## ZrNiAl(10-10) slab in P-62m, 17.8 Å thick layer
r²SCAN results
electron work function: 3.69 eV

## YB₂C(100) slab in Pbam, 13.4 Å thick layer
r2SCAN+D3(BJ) results
electron work function: 2.96 eV

## Ag₆Cu(10-11) slab in R-3, 14.2 Å thick layer
vdW-DF2 results
electron work function: 4.30 eV

## Hf₂CuGa₂(100) slab in P4/mbm, 6.3 Å thick layer
r²SCAN results
electron work function: 3.87 eV

## Sr6InAl in I4/mmm, (100) surface, 11.4 Å film
r²SCAN results
electron work function: 2.68 eV

## TiNi₆Ge₆(10-11) slab in P6/mmm, 11.3 Å thick layer
r²SCAN results
remark: doubtful
electron work function: 4.86 eV

## Ta₄Pt₅Zn(101) slab in P4/mmm, 5.6 Å thick layer
r²SCAN results
electron work function: 4.52 eV

## Ba₃Rh(110) slab in Cmcm, 12.2 Å thick layer
AM05 results
electron work function: 0.80 eV

## YCuBi2 in P4/nmm, (100) surface, 4.5 Å film
GGA-PBEsol results
electron work function: 4.00 eV

## Ba2PtAuAl4, (010) film, about 8 Å thick (on the ordered crystal's own axes), with In for the outermost Al
HISS+SOC results
remark: doubtful: this k-mesh is coarse for a metal
electron work function: 3.77 eV

## Hf₂TaSe₆ in C2/m, two-dimensional (2D) nanosheet, 1 ML
HSE06+D3(BJ) results
remark: doubtful
electron work function: 4.95 eV

## Ti₅VRh₆(001) slab in Immm, 12.1 Å thick layer
vdW-DF3-opt1 results
electron work function: 4.49 eV

## ZrInTe(100) slab in I4/mmm, 6.0 Å thick layer
HSE results
electron work function: 4.14 eV

## Ti₃Pd₄In₂(0001) slab in P-3m1, 8.5 Å thick layer
PBEsol+SOC results
electron work function: 3.76 eV

## Pt₂Pd₂Sn, (100)-oriented film, film thickness ca. 9 Å, Miller indices {100} referred to the underlying tetragonal lattice
vdW-DF-C09 results
electron work function: 4.82 eV

## Ta3W2C5 in Immm, (010) surface, 8.8 Å film
GGA-PBEsol results
electron work function: 4.02 eV